SiH3N(C(CH3)(NCH(CH3)2))(CH(CH3)2) adsorbed on Ni/Si-terminated NiSi(010) (axes b < a < c) | rev-vdW-DF2 (remark: a lower, chelated state may have been missed) | internal N-Si bond length of the adsorbate 1.75 Å | d_max(Si-H) within the adsorbate 1.77 Å